Crystal	Case	Method	Remark	Si 2p3/2 BE (vs. E_vac of the adsorbate-free surface, one-point calibration to experiment) [eV]	Si 2p3/2 binding energy shift relative to the substrate peak [eV]
dimerized Si(100) (2×1) with a monolayer of Cl, one on each dimer atom	surface Si atom (bonded to Cl and 2 Si, and to B of the adsorbate; 1.9 Å below the adsorbate-free surface's top heavy atom) beside reacted BH3 (inserted into a surface Si-Si bond), coverage 0.85 per nm²	HSE06 ΔSCF on r²SCAN+rVV10 geometries	its lab check passed, but had no case like this; other products may be lower	105.62	0.55
bare (0001) β-Si3N4	surface Si atom (bonded to 3 N, and to I of the adsorbate; 0.3 Å below the adsorbate-free surface's top heavy atom) beside reacted SiH2I2 (split into H2ISi (on N and Si) and I (on Si)), coverage 0.67 per nm²	PBEsol ΔSCF on r²SCAN+rVV10 geometries	its lab check passed, but had no case like this; the surface is metastable, as it has a lower form; other products may be lower	106.96	0.24
dried a-SiO2 with strained, exposed Si atoms and 1.4 free OH groups per nm²	Si atom (in C2H8NSi; bonded to 2 H and N, and to O of the surface) of reacted SiH3(NMe2) (split into C2H8NSi (on O) and H (on Si)), coverage 0.69 per nm²	PBEsol ΔSCF on r²SCAN+rVV10 geometries	its lab check passed, but had no case like this; one small patch, and a learned potential made the glass; the surface is metastable, as it has a lower form; other products may be lower	107.18	-1.39